{"compound": "indium zinc oxide (amorphous, 1 In per 2 Zn)", "system": "In atom (bonded to 6 O; 3.40 Å from the defect) at an O vacancy holding two H (charge 0; as two H on metals; the missing O was bonded to 4 In; nearest metals In at 2.3 Å, In at 2.6 Å, In at 2.6 Å, In at 2.8 Å and Zn at 3.0 Å)", "method": "HSE06 on r²SCAN geometries", "remark": "such values missed their lab check, which had only other elements; a learned potential made the glass", "C_Q(¹¹⁵In) [MHz]": 299}
{"compound": "bare Si(100), with buckled dimers (p(2×2))", "system": "gain peak (mostly the antisymmetric deformation of CH3 bonded to Si) in the infrared difference spectrum (after less before, reacting groups only, field normal to the surface, 20 cm-1 line width) of the step SiMe3Cl → SiMe3* + Cl*, 1.2 nm² cell", "method": "r²SCAN+rVV10", "remark": "the product may have lower forms", "harmonic normal-mode frequency [cm⁻¹]": 1445}
{"compound": "reaction Al(CH3)(Cp)* → Al(CH3)* + (Cp)* on Al-terminated θ-CuAl2(001)", "method": "rev-vdW-DF2", "remark": "this method missed its lab check; a bond is so stretched that an adsorbate may be little more than its pieces", "transition-state energy relative to the adsorbed reactant [eV]": 0.00}
{"compound": "gas-phase dissociative ionization e⁻ + InMeEt → InMe + C2H5⁺ + 2 e⁻", "method": "PBE0-D3(BJ)//ωB97X-D3(BJ)", "remark": "not checked against measurements", "0 K thermochemical limit for the reaction [eV]": 9.05}
{"compound": "gallium ad-atom on a free-standing GaTe sheet one layer thick", "method": "dielectric-dependent range-separated hybrid r²SCAN", "remark": "such values missed their lab check", "(0/+1) level relative to the valence band maximum [eV]": 1.97, "(0/+1) level's depth below the conduction band minimum [eV]": 0.86, "Fermi-level position of the +1/0 charge-state transition, with the vacuum level as zero [eV]": -4.12}
{"compound": "Cl–Br pair (neutral atoms, isolated)", "system": "lowest state found, referenced to the free atoms", "method": "scalar-relativistic ωB97M-V", "remark": "not checked against measurements", "energy relative to the separated atoms at R = 1.8 Å [eV]": -0.544, "energy relative to the separated atoms at R = 2 Å [eV]": -2.156}
{"compound": "low-density a-InGaZnO4 containing one V_O, ρ = 5.24 g cm⁻³", "system": "168-atom supercell, sample 1, EF at the CBM, referenced to ½O2", "method": "HSE06", "remark": "a learned potential made the glass; not checked against measurements", "site-minimum formation energy, charge +2 [eV]": 2.77, "site-minimum formation energy, charge 0 [eV]": 2.38}
{"compound": "gas-phase reaction NH3 + cyclo[OSiH2OSiH2OSiH2OSiH2] → NH2SiH2OSiH2OSiH2OSiH2OH", "system": "second reactant: a molecular model of a siloxane ring of four Si; surface modeled: silica", "method": "PW6B95-D3(BJ)//ωB97X-D3(BJ)", "remark": "not checked against measurements", "enthalpy change from reactants to products at 298 K [kJ mol⁻¹]": 37.9}
{"compound": "indium zinc oxide (amorphous, 1 In per 1 Zn)", "system": "O atom (neighbours Zn at 1.92 Å (which has 4 O), Zn at 1.92 Å (4 O), In at 2.24 Å (5 O), In at 2.44 Å (6 O)), melt-quench model no. 2, without defects, 1 eV smearing, energy calibration from the experimental ZnO peak position", "method": "r²SCAN with half a core hole", "remark": "such values missed their lab check; a learned potential made the glass", "O K-edge XANES onset energy at σ = 0.25 Mb [eV]": 531.52, "center of gravity of the O K-edge absorption from 528 to 548 eV [eV]": 538.47, "energy of the 1st of 2 peaks in the oxygen K-edge X-ray absorption spectrum [eV]": 535.3, "absorption peak position E_peak at the O K edge (peak 2 of 2) [eV]": 544.9}
{"compound": "C on Se's site in free-standing monolayer 1T-SnSe2", "method": "r²SCAN+rVV10", "remark": "the same atoms are lower as another defect; such values missed their lab check", "(+1/+2) level relative to the valence band maximum [eV]": -0.10, "(+1/+2) level's depth below the conduction band minimum [eV]": 1.21, "Fermi-level position of the +2/+1 charge-state transition, with the vacuum level as zero [eV]": -6.44, "(0/+1) level relative to the valence band maximum [eV]": 0.62, "(0/+1) level's depth below the conduction band minimum [eV]": 0.48, "Fermi-level position of the +1/0 charge-state transition, with the vacuum level as zero [eV]": -5.72}
{"compound": "a-HfO2 on a-SiO2 (model 2)", "system": "O atom (bonded to 1 Si at 1.65 Å and 2 Hf at 2.20 to 2.22 Å; 0.4 Å into the amorphous SiO2 from the interface) in a stack", "method": "PBEsol ΔSCF on HSE06 geometries", "remark": "atoms' shifts narrowly missed their lab check; one small model of the interface; includes this model's interface dipole", "O 1s binding energy shift relative to the average inside the amorphous HfO2 [eV]": 0.77, "initial-state contribution to the O 1s core-level shift relative to the mean line inside the amorphous HfO2 [eV]": 0.13, "final-state part of the O 1s CLS (vs. a-HfO2 interior mean) [eV]": 0.64}
{"compound": "amorphous SiO2 with 4.1 OH per nm²", "system": "surface O atom (bonded to Si, and to Si of the adsorbate; 0.4 Å below the adsorbate-free surface's top heavy atom) beside the adsorbed product of the step O-SiH(NMe2)2* → O-SiH2(NMe2)* + MeN=CH2 (earlier: SiH(NMe2)3 binds at O-H and loses NMe2 as HNMe2), coverage 0.69 per nm²", "method": "HSE06 ΔSCF on r²SCAN+rVV10 geometries", "remark": "its lab check passed, but had no case like this; one small patch, and a learned potential made the glass; the surface is metastable, as it has a lower form; the product may have lower forms", "binding energy Eb of the oxygen 1s level with respect to the vacuum level of the surface without adsorbates (calibrated to one measured line) [eV]": 538.19, "O 1s core-level shift with respect to the substrate line [eV]": 0.02}
{"compound": "gas-phase reaction BiH2(OH) → BiH + H2O", "method": "CCSD(T)//PBE0-D3(BJ)", "remark": "not checked against measurements; the products need a change of spin", "Δ‡H at 298 K (one step) [kJ mol⁻¹]": 151.9}
{"compound": "gas-phase reaction HCl + Si(NH2)(OSiH3)3 → NH3 + SiCl(OSiH3)3", "system": "second reactant: a molecular model of an amino group on oxide; surface modeled: silicon oxynitride", "method": "transition-state theory with Eckart tunneling on r²SCAN-D4//ωB97X-D3(BJ)", "remark": "not checked against measurements; overstated, as the saddle lies below the reactants", "log₁₀[k∞(100 °C)/(cm³ molec⁻¹ s⁻¹)]": -15.6, "log₁₀[k∞(200 °C)/(cm³ molec⁻¹ s⁻¹)]": -15.4, "log₁₀[k∞(300 °C)/(cm³ molec⁻¹ s⁻¹)]": -15.2, "log₁₀[k∞(400 °C)/(cm³ molec⁻¹ s⁻¹)]": -15.1}
{"compound": "indium zinc oxide (amorphous, 1 In per 3 Zn)", "system": "Zn atom (bonded to 4 O at 1.94 to 2.07 Å), quenched structure 3, no defects", "method": "r²SCAN with semicore states", "remark": "such values missed their lab check; a learned potential made the glass; the sign means little, as η is near 1", "⁶⁷Zn quadrupolar coupling constant C_Q [MHz]": 22.3}
{"compound": "gas-phase protolysis CuCl + CH3CH(CH3)OH → Cu(CH3CH(CH3)O) + HCl", "method": "PW6B95-D3(BJ)//ωB97X-D3(BJ)", "remark": "the same calculation in ωB97M-V missed its lab check on transition metals' reaction enthalpies", "enthalpy change from reactants to products at 298 K [kJ mol⁻¹]": 119.0}
{"compound": "one Sb atom replacing one Si atom 0.4 Å under the Si-terminated (10-12) face of NbSi2", "method": "r²SCAN+rVV10 on rescaled rev-vdW-DF2 geometries", "remark": "the same calculation in rev-vdW-DF2 missed its lab check on pure metals", "substitutional incorporation energy (Sb source: gaseous SbH3 minus 3/2 H2, Si sink: crystalline Si) [eV]": -2.14, "segregation energy relative to the equivalent site 4.1 Å below the surface (negative if this site is favored) [eV]": -2.14}
{"compound": "diffusion of the Si vacancy along the coherent interface of C54 TiSi2(001) with O-terminated α-quartz SiO2(0001)", "system": "interface built from 1 and 1 surface cells respectively, rotated 0.1° relative to each other, SiO2 strain components -2.9% and -3.4%, shortest cell edge a and longest c", "method": "r2SCAN", "remark": "this method missed its lab check; an idealized interface", "defect segregation energy, E_seg, from the TiSi2 bulk to the boundary (negative for attraction) [eV]": -2.41}
{"compound": "Ar–W pair (neutral atoms, isolated)", "system": "lowest of the calculated electronic states", "method": "scalar-relativistic r²SCAN", "HOMO eigenvalue at an interatomic distance of 0.3 Å [eV]": -4.65, "HOMO eigenvalue at an interatomic distance of 0.35 Å [eV]": -4.50, "HOMO eigenvalue at an interatomic distance of 0.4 Å [eV]": -5.30, "HOMO eigenvalue at an interatomic distance of 0.45 Å [eV]": -5.19, "HOMO eigenvalue at an interatomic distance of 0.5 Å [eV]": -5.28, "HOMO eigenvalue at an interatomic distance of 0.6 Å [eV]": -4.91}
{"compound": "titanium monosilicide (TiSi)", "space_group": "Pnma", "system": "(011)-oriented surface, outer planes as cut: Ti2/Ti2/Si2/Si2 at depths of 0.0/0.7/1.5/2.1 Å, axes: 6.5 × 3.6 × 5.0 Å", "method": "RPBE//rev-vdW-DF2", "remark": "not checked against measurements", "surface energy (at mid-range chemical potentials) [J/m²]": 2.8}
{"compound": "Cl–Sn pair (neutral atoms, isolated)", "system": "lowest electronic state found, head-on collision, vs. center-of-mass energy", "method": "scalar-relativistic MP2", "remark": "not checked against measurements; less sure, as one determinant describes the pair poorly", "apsis of the collision at 1000 eV [angstrom]": 0.583}
{"compound": "bare Co(0001)", "system": "surface Co atom (bonded to 9 Co, and to Mo of the adsorbate; 0.2 Å below the adsorbate-free surface's top heavy atom) beside reacted MoCl5 (split into Cl4Mo (on Co) and Cl (on Co)), coverage 1.19 per nm²", "method": "r²SCAN on r²SCAN+rVV10 geometries", "remark": "other products may be lower", "ground-state Bader charge of Co [e]": -0.28, "QTAIM charge of Co in the presence of the core hole, including the hole's charge [e]": -0.32, "local spin magnetic moment on Co in the ground state [Bohr magnetons]": 1.43, "μ_spin(Co) with the core hole [Bohr magnetons]": 0.37}
{"compound": "baddeleyite-type hafnium oxide", "system": "Zr_Hf-N_i pair, charge +2, C1 symmetry, local vibrational mode: the highest of 2", "method": "r2SCAN", "remark": "its lab check passed, but had no case like this", "mode frequency (harmonic) [cm⁻¹]": 1093, "harmonic vibrational frequency with the defect's ¹⁴N replaced by ¹⁵N [cm⁻¹]": 1070}
{"compound": "CO/W(110)", "system": "supercell area of 1.14 nm²", "method": "rev-vdW-DF2", "adsorption energy per adsorbate averaged over the adlayer, 14.1 per square nanometre, negative if bound [eV]": -1.79}
{"compound": "gas-phase dissociative electron attachment e⁻ + SiHMe(OEt) → SiHMe + OEt⁻", "method": "r²SCAN-D4//ωB97X-D3(BJ)", "remark": "not checked against measurements", "0 K thermochemical limit for the reaction [eV]": 2.35}
{"compound": "rhodium (Rh)", "space_group": "Fm-3m", "system": "isolated 0.67 nm thick (110) slab, thickness: 5 atomic layers, top-side adsorbate: ordered F at 9.8 atoms/nm², temperature: 300 K, transport direction: [1-10]", "method": "r2SCAN", "remark": "not checked against measurements; magnetic here, unlike the bulk, perhaps spuriously; functionals differ widely on its moments", "ballistic conductance per unit width at E − EF = -0.2 eV [G₀/nm]": 12.6, "ballistic conductance per unit width at E − EF = -0.1 eV [G₀/nm]": 12.3, "ballistic conductance per unit width at E − EF = +0.1 eV [G₀/nm]": 11.5, "ballistic conductance per unit width at E − EF = +0.2 eV [G₀/nm]": 12.1}
{"compound": "InP", "space_group": "F-43m", "system": "in shear on (110) along [001], other stresses relaxed", "method": "r2SCAN", "interatomic distance of the most elongated In-P neighbor pair at 0% applied shear strain [angstrom]": 2.558, "interatomic distance of the most elongated In-P neighbor pair at 1.4% applied shear strain [angstrom]": 2.563, "interatomic distance of the most elongated In-P neighbor pair at 3.5% applied shear strain [angstrom]": 2.573, "interatomic distance of the most elongated In-P neighbor pair at 7% applied shear strain [angstrom]": 2.589, "interatomic distance of the most elongated In-P neighbor pair at 10.5% applied shear strain [angstrom]": 2.609, "interatomic distance of the most elongated In-P neighbor pair at 14% applied shear strain [angstrom]": 2.630}
{"compound": "titanium nitride (TiN)", "space_group": "Fm-3m", "system": "isolated 1.91 nm thick (100) slab, [001] transport, 9 ML slab, 300 K", "method": "PBEsol on rescaled r²SCAN geometries", "remark": "not checked against measurements", "ballistic conductance per unit width at E − EF = -0.2 eV [G₀/nm]": 24.8, "ballistic conductance per unit width at E − EF = -0.1 eV [G₀/nm]": 26.1, "ballistic conductance per unit width at E − EF = +0.1 eV [G₀/nm]": 27.4, "ballistic conductance per unit width at E − EF = +0.2 eV [G₀/nm]": 28.7}
{"compound": "O-site N dopant in amorphous InGaZnO (In/Ga/Zn = 3/1/2)", "system": "charge +1, as N bonded to an O, with O bonded to Zn at 2.03 Å, In at 2.39 Å, In at 2.57 Å, and N bonded to Ga at 1.92 Å, In at 2.19 Å, In at 2.25 Å", "method": "r2SCAN", "remark": "a learned potential made the glass", "bond length d(O-N) [angstrom]": 1.509, "ω_max of the defect (harmonic, host fixed) [cm⁻¹]": 794, "q_Bader of that O [e]": -0.87, "q_Bader of that N [e]": -0.89}
{"compound": "clean Mo(110) surface", "system": "O atom (bonded to C, and to 2 Mo of the surface; one of 2 alike) of intact adsorbed tricarbonyl(1,3-cyclohexadiene)ruthenium, surface coverage 0.89 nm⁻²", "method": "r²SCAN ΔSCF on r²SCAN+rVV10 geometries", "remark": "its lab check passed, but had no case like this", "O 1s binding energy (referenced to the Fermi level, calibrated to one measured line) [eV]": 531.33}
{"compound": "Ge2Hf3", "space_group": "P4/mbm", "system": "at the r2SCAN equilibrium geometry", "method": "r²SCAN + SOC + Boltzmann transport with a constant mean free path", "remark": "not checked against measurements", "orbital contribution to the transverse MR ratio (3-axis avg., B·λ = 100 T·nm) [%]": 1.2, "orbital contribution to the transverse MR ratio (3-axis avg., B·λ = 1000 T·nm) [%]": 32, "orbital contribution to the longitudinal magnetoresistance at Bλ = 100 T nm, averaged over x, y and z [%]": 0.28, "orbital contribution to the longitudinal magnetoresistance at Bλ = 1000 T nm, averaged over x, y and z [%]": 5.4}
{"compound": "amorphous indium gallium zinc oxide with an atomic ratio of In:Ga:Zn = 1:1:4", "system": "Zn atom (bonded to 3 O; to 4 O without the defect; 2.29 Å from the defect) at an O vacancy (charge +2; the missing O was bonded to 1 Ga and 3 Zn; nearest metals Zn at 1.8 Å, Zn at 2.3 Å, Zn at 2.3 Å, Ga at 2.3 Å and Ga at 3.2 Å)", "method": "HSE06 on r²SCAN geometries", "remark": "such values missed their lab check; a learned potential made the glass; includes a lasting rearrangement of the glass", "⁶⁷Zn quadrupolar coupling constant C_Q [MHz]": 52.5}